Calculated properties

Crystal, Space group, System, Theory, Remark, Result
V2CuS4, "Imm2, #44", pressurized to 10 GPa, PBEsol, -, lowest optical phonon at the zone centre (negative if imaginary) -36.96 cm⁻¹
MgTlO6I, "P312, #149", pressurized to 8 GPa, PBEsol, -, lowest optical phonon at the zone centre (negative if imaginary) 79.40 cm⁻¹
Hf3CO2, "Immm, #71", "biaxial ε_∥ = +2%, (001) plane", HSE06, -, lowest optical phonon at the zone centre (negative if imaginary) 37.87 cm⁻¹
In2Ga3N3As2, R3m, -, r2SCAN, -, lowest optical phonon at the zone centre (negative if imaginary) 34.34 cm⁻¹
ordered Sr0.5Ca0.5Te3, "P-4, #81", -, PET-OMat-S (machine-learned potential), -, lowest optical phonon at the zone centre (negative if imaginary) 18.22 cm⁻¹
GeCrTe3, "R-3, #148", -, r2SCAN+rVV10, -, lowest optical phonon at the zone centre (negative if imaginary) 69.42 cm⁻¹
RaS2, "C2/c, #15", "biaxial ε_∥ = -1.6%, (001) plane", HISS, -, lowest optical phonon at the zone centre (negative if imaginary) 52.29 cm⁻¹
Pt2AgAu5, "I4/mmm, #139", uniaxially strained by -1% along [110], r2SCAN, -, lowest optical phonon at the zone centre (negative if imaginary) 54.53 cm⁻¹
La5AgS8, I-4, -, r2SCAN, -, lowest optical phonon at the zone centre (negative if imaginary) 17.40 cm⁻¹; mean electronic relative permittivity 7.367; long-wavelength refractive index (mean over directions) 2.714; birefringence (extraordinary less ordinary index) -0.019
Ca4AsSbO, I4mm, +0.8% biaxial strain in the (100) plane, HSE06, -, lowest optical phonon at the zone centre (negative if imaginary) 88.35 cm⁻¹
PdSe2 (palladium diselenide), "P2_1/c, #14", -, LDA, doubtful: it relaxed to a cell whose proportions differ from the given one's by over 8%, lowest optical phonon at the zone centre (negative if imaginary) 57.10 cm⁻¹
LaPtIn3, "I4mm, #107", "biaxial ε_∥ = -2%, (001) plane", PBEsol, -, lowest optical phonon at the zone centre (negative if imaginary) 42.40 cm⁻¹
Mg2ZnPb3Se3Te3, "P31m, #157", -, HISS, -, lowest optical phonon at the zone centre (negative if imaginary) 40.13 cm⁻¹
Sr2SbSnAs, "P2_1/m, #11", -, r2SCAN, -, lowest optical phonon at the zone centre (negative if imaginary) 43.87 cm⁻¹; mean lattice thermal conductivity at 300 K 1.702 W/(m K); mean lattice thermal conductivity at 300 K with a single isotope of each element 1.707 W/(m K)
CuSi2P3, "Imm2, #44", "biaxial ε_∥ = -3%, (100) plane", r2SCAN, -, lowest optical phonon at the zone centre (negative if imaginary) 85.96 cm⁻¹; mean lattice thermal conductivity at 300 K 35.34 W/(m K); mean lattice thermal conductivity at 300 K with a single isotope of each element 36.01 W/(m K)
Zr3TaC, "Pm-3m, #221", fixed Ti3TaC cell, HISS, -, lowest optical phonon at the zone centre (negative if imaginary) 185.0 cm⁻¹